- P42/mnm MnF2(100) on I4/mmm Ba2ZrS4(001): r²SCAN+rVV10 work of separation 0.95 J/m², shortest distance across 2.47 Å, interface dipole 1.71 eV
- monoclinic Ag2SiS3(001)/rock-salt MgO(100): r²SCAN+rVV10 work of separation 0.47 J/m², shortest distance across 2.41 Å, interface dipole 0.55 eV
- P6/mmm YGa2(11-20) on Fm-3m PrH2(110): r²SCAN+rVV10 work of separation 1.31 J/m², shortest distance across 2.45 Å, contact potential 2.57 eV
- ErSb/Si(110) contact: r²SCAN with HSE06 band edges (remark: this method failed its lab check; 4f levels left out) electron barrier 0.62 eV, hole barrier 0.50 eV
- ScNi/N-terminated diamond(110) contact: r²SCAN with HSE06 band edges (remark: this method failed its lab check) electron barrier 1.19 eV, hole barrier 4.10 eV
- rhombohedral Sb2Te3(0001)/hexagonal BaAgP(0001): r²SCAN+rVV10 work of separation 0.81 J/m², shortest distance across 3.55 Å, interface dipole 2.95 eV
- cubic Na2S(110)/cubic ScPdSb(110): r²SCAN+rVV10 work of separation 1.37 J/m², shortest distance across 2.51 Å, interface dipole -1.34 eV
- La(111) on VSi-ended V3Si(001) (A15 structure): r²SCAN+rVV10 work of separation 2.96 J/m², work of adhesion (at most twice the metal's surface energy) 1.70 J/m², contact angle 0 degrees, spacing 2.42 Å
- OsTi on amorphous HfO2: DFT (r2SCAN) (remark: a learned potential made the glass) work function of the parted electrode 3.482 eV, unrelaxed work of separation 3.422 J/m²
- NbIr3/GaN(10-10) contact: DFT (r2SCAN) interface energy 2.47 J/m²
- cubic ZnSe(110) deposited on tetragonal AlGaAs2(100) [zincblende (110)], fit 3: hybrid DFT (HSE06) (remark: this method missed its lab check) valence offset (film less substrate) -0.82 eV, conduction offset (film less substrate) -0.24 eV
- Hg0.5Cd0.3125Mg0.1875Te/Cd0.5625Mg0.4375S0.125Te0.875 on Cd0.8125Mg0.1875Te(001): HSE06 + spin-orbit coupling electron barrier from the first layer into the second 0.638 eV, hole barrier from the first layer into the second 0.389 eV, computed first layer's gap 0.715 eV, computed second layer's gap 1.742 eV
- Fm-3m ScB12(100) on Pna21 ZnGeN2(010): r²SCAN+rVV10 (remark: this method failed a lab check: work of separation) work of separation 3.33 J/m²
- Mo(110) coating on Zr-terminated SrZrO3(101): r²SCAN+rVV10 (remark: this method failed a lab check: a work of adhesion's change between two substrates) work of separation 1.79 J/m², work of adhesion (at most twice the metal's surface energy) 1.79 J/m², contact angle 118 degrees
- PbGeO3/CaTi0.5Sn0.5O3 heterostructure, (001) orientation, at the in-plane lattice constant of NaSbO3: a dielectric-dependent hybrid + spin-orbit coupling hole barrier from the first layer into the second 1.219 eV, computed first layer's gap 0.827 eV, computed second layer's gap 5.443 eV
- amorphous Ga0.9Si0.1O1.55 on SiGe: dielectric-dependent PBE0 (remark: a learned potential made the glass; this method failed its lab check) computed insulator gap 5.165 eV
- tetragonal Hf3Ge2(110)/orthorhombic Al2TiO5(010): r²SCAN+rVV10 shortest distance across 2.20 Å, interface dipole -0.33 eV
- Mo(110) coating on HfSiO4(101): r²SCAN+rVV10 (remark: this method failed a lab check: a work of adhesion's change between two substrates) work of separation 1.73 J/m², work of adhesion (at most twice the metal's surface energy) 1.73 J/m², contact angle 119 degrees
- tetragonal ZnGeAs2(100) deposited on cubic GaAs(100), fit 2: r²SCAN+rVV10 with HSE06 band edges (remark: not checked against measurements) valence offset (film less substrate) 0.10 eV, conduction offset (film less substrate) -0.19 eV
- MoSTe/MoSeS vdW heterojunction: r²SCAN+rVV10 with HSE06 band edges (remark: this method failed a lab check: barrier for holes) hole barrier from the lower sheet into the upper -1.437 eV
- monoclinic SrAl4O7(001) deposited on cubic LuNiSb(110): r²SCAN+rVV10 with HSE06 band edges valence offset (film less substrate) -4.07 eV, conduction offset (film less substrate) 1.18 eV
- Pb(001) coating on BaWO4(101): r²SCAN+rVV10 (remark: this method failed a lab check: a work of adhesion's change between two substrates) work of separation 0.30 J/m², work of adhesion (at most twice the metal's surface energy) 0.30 J/m², contact angle 111 degrees
- Y3Si5 on ZnTe(110): DFT (r2SCAN) interface energy -0.44 J/m²
- Ti3Pt5 on Ge(001): r²SCAN with HSE06 band edges (remark: this method failed its lab check) electron barrier 0.44 eV, hole barrier 0.22 eV
- Ba0.5Sr0.5Hf0.5Sn0.5O3/Ba0.5Sr0.5ZrO3 on Ba0.5Sr0.5Hf0.5Sn0.5O3(001): a dielectric-dependent hybrid + spin-orbit coupling (remark: this method failed a lab check: barrier for electrons) electron barrier from the first layer into the second -0.992 eV
- VNi3 on CdTe(110): r²SCAN with HSE06 band edges (remark: this method failed its lab check) electron barrier -0.06 eV, hole barrier 1.30 eV
- orthorhombic Sb2S3(100) deposited on tetragonal Cu2ZnGeS4(001): r²SCAN+rVV10 with HSE06 band edges valence offset (film less substrate) -0.82 eV, conduction offset (film less substrate) -0.69 eV
- hexagonal CdS(10-10) deposited on tetragonal CuInSe2(101): r²SCAN+rVV10 with HSE06 band edges (remark: this method missed its lab check) valence offset (film less substrate) -1.35 eV, conduction offset (film less substrate) 0.10 eV; vs lab value: the interface of CdS with CuInSe2: valence band offset 0.79 eV (in size, (001) face, CdS on decapped CuInSe2(001), photoemission); the interface of CdS with CuInSe2 (chalcopyrite): conduction band offset 0.7 eV (in size, single crystal, (011) face, 298 K, CdS deposited at room temperature, non-reactive interface, photoelectron spectroscopy)
- paraelectric BaAl2O4(0001) deposited on monoclinic La2Si2O7(001): r²SCAN+rVV10 with HSE06 band edges valence offset (film less substrate) 0.06 eV, conduction offset (film less substrate) -1.25 eV
- RhPb2/Si(100) contact: r²SCAN with HSE06 band edges (remark: this method failed its lab check) electron barrier 0.66 eV, hole barrier 0.46 eV
- PbTiO3/YScO3 heterostructure, (001) orientation, at the in-plane lattice constant of K0.5Ag0.5TaO3: a dielectric-dependent hybrid + spin-orbit coupling hole barrier from the first layer into the second 1.113 eV, computed first layer's gap 2.428 eV, computed second layer's gap 6.659 eV
- tetragonal Bi2O2Se(103) deposited on α-Ge3N4(10-10): r²SCAN+rVV10 with HSE06 band edges valence offset (film less substrate) 0.41 eV